| Formula | System | Functional | Remark | N(EF) in cation plane 1 [per eV per cation] | N(EF) in cation plane 2 [per eV per cation] | N(EF) in cation plane 3 [per eV per cation] | N(EF) in cation plane 4 [per eV per cation] | N(EF) in cation plane 5 [per eV per cation] | N(EF) in cation plane 6 [per eV per cation] |
|---|---|---|---|---|---|---|---|---|---|
| a shorted capacitor of wurtzite Al0.67Sc0.33N (0001) on Pt(111) and under Nb-ended NbN(111) | 8 cation planes thick, ordered alloy with zigzag chains of the rarer cation, fcc Pt and rock-salt NbN strained to fit the film, abrupt single-domain model, polarized away from the top interface, planes counted from the interface that the polarization points away from | r2SCAN+rVV10 | not checked against measurements; the top electrode is strained by up to 5.0% | 0.019 | 0.0018 | 0.00021 | 4.8e-05 | 0.00028 | 0.00070 |
| short-circuited TiN(111)/Hf0.5Zr0.5O2(001)/TiN(111) capacitor with a polar Pca2_1 film and Ti-terminated electrodes | 8 cation planes thick, ordered alloy, rock-salt TiN strained to fit the film, abrupt single-domain model, polarization counted from cubic fluorite, with Al in place of the metal of the electrode's first plane at its top interface, polarized away from the top interface, planes counted from the interface that the polarization points away from | r2SCAN+rVV10 | not checked against measurements; the film became distorted at an interface | 0.20 | 0.012 | 0.0014 | 0.00037 | 0.0014 | 0.016 |